According to r2SCAN+rVV10 with HSE06 band edges, antisite protactinium on the tin sublattice (PaSn) in K$_3$PaSn$_2$S$_6$ (space group No. 12) (under the most favorable growth conditions for the defect) (remark: further charges may be stable) has a defect formation energy with E$_F$ halfway between the VBM and CBM of 0.99 eV.

According to RPA+ on HSE06's orbitals, gold interstitial migration in zincblende InP (singly positive) has a three-dimensional diffusion barrier of 0.58 eV.

According to r2SCAN with HSE06 band edges, carbon at the oxygen position (CO) in Mg$_3$TeO$_6$ (space group No. 148) (18f site at (0.03, 0.2, 0.4), most favorable growth conditions for the defect) (remark: further charges may be stable) has a formation energy at the VBM for charge state -2 of 16.98 eV.

At the DFT-HSE06 level, Cd on S's site in CdBeS2 (space group Pna21) (site 4a at 0.05 0.6 0.66) (remark: further charges may be stable) shows an ε(2+/+) − E$_v$ of 2.21 eV, an E$_c$ − ε(2+/+) of 1.38 eV, an ε(+/0) − E$_v$ of 2.55 eV, an E$_c$ − ε(+/0) of 1.04 eV, an ε(0/−) − E$_v$ of 3.24 eV and an E$_c$ − ε(0/−) of 0.36 eV.

At the DFT-r2SCAN level, a (001) slab of Zn$_2$InGa$_2$ (space group No. 139) (terminated by half a plane of In over Zn) shows an E$_{surf}$ of 0.82 J m-2.

At the DFT-r2SCAN level, the (001) surface of LaFe2P2 (space group I4/mmm) (ending in half a plane of La over P) shows a Fe magnetic moment (topmost sites, within atomic spheres) of 2.35 Bohr magnetons.

According to DFT-r2SCAN, a (20-1) slab of Cu$_6$Zn$_3$Sn$_3$Se$_4$S$_8$ (space group No. 8) (terminated by Cu$_4$Se$_3$S (out of Cu$_6$Se$_4$S$_2$) over Zn$_3$Sn$_3$S$_6$, from the bulk band edges) has an E$_{vac}$ − E$_{CBM}$ of 5.22 eV.

According to r2SCAN with HSE06 band edges, lithium at the calcium position (LiCa) in petedunnite (CaZnSi$_2$O$_6$) (space group No. 15) (remark: further charges may be stable) has a number of singly occupied orbitals in the 0 charge state of 1 and a number of singly occupied orbitals in the -1 charge state of 0.00.

According to DFT-HSE06, a (101) slab of C$_{12}$H$_{12}$F$_4$O$_8$Zn (space group No. 2) (terminated by H (out of HF) over H, half a plane of H$_2$C$_2$O$_2$, F (out of HF) and H$_2$CF, from the bulk band edges) has an E$_{vac}$ − E$_{CBM}$ of 2.11 eV.

According to r2SCAN+rVV10 with HSE06 band edges, a vacancy on the selenium sublattice (VSe) in W$_3$MoSe$_8$ (space group No. 187) (2h position, fractional coordinates 1/3, 2/3, 0.44) has a number of singly occupied orbitals in the 0 charge state of 0.00 and a number of singly occupied orbitals in the -1 charge state of 1.

At the DFT-r2SCAN level, a (010) slab of DyTaO$_4$ (space group No. 13) (terminated by 2 O over Dy) shows an out-of-plane displacement of outer oxygen atoms (positive away from the slab centre) of 0.00 Å.

According to DFT-HSE06, a (0001) slab of alpha-B$_6$O (terminated by O over 3 B, from the bulk band edges) has a valence band maximum below the vacuum level of 5.90 eV.